First-principles data

We ran r²SCAN on CuLa$_3$Pd$_2$ (P2$_1$/m, #11) and found that its lanthanum 5d occupation number per atom is 2.2, its barycentre of the filled part of the La 5d band referenced to the Fermi energy is -1.92 eV, its lanthanum 4f occupation number per atom is 0.1, its barycentre of the filled part of the La 4f band referenced to the Fermi energy is -2.05 eV, its palladium 4d occupation number per atom is 9.2 and its barycentre of the filled part of the Pd 4d band referenced to the Fermi energy is -3.39 eV.
We ran r²SCAN on CrMgS$_4$Ti (Imma, #74) and found that its magnitude of the Cr quadrupole coupling constant is 2.96 MHz, its frequency of the uppermost Cr NQR line is 1.52 MHz, its principal component of the electric field gradient at the titanium site is -6.28 ×10²¹ V/m², its EFG asymmetry (Ti) is 0.40, its magnitude of the Ti quadrupole coupling constant is 37.5 MHz and its frequency of the uppermost Ti NQR line is 7.91 MHz.